First-principles data

1. Sc6Pd5Ga [Cmmm]: r²SCAN average Bader charge of Sc 1.58 e, average Bader charge of Pd -1.65 e, average Bader charge of Ga -1.23 e
2. PrRu2P2 [I4/mmm]: r²SCAN average Bader charge of Pr 1.62 e, average Bader charge of Ru -0.23 e, average Bader charge of P -0.58 e
3. K<sub>2</sub>Na<sub>2</sub>ThO<sub>4</sub> [C2/m]: r²SCAN average Bader charge of K 0.81 e, average Bader charge of Na 0.84 e, average Bader charge of Th 2.61 e, average Bader charge of O -1.47 e
4. Sr<sub>5</sub>Bi<sub>3</sub>N [I4/mcm]: r2SCAN+rVV10 average Bader charge of Sr 1.36 e, average Bader charge of Bi -1.61 e, average Bader charge of N -1.94 e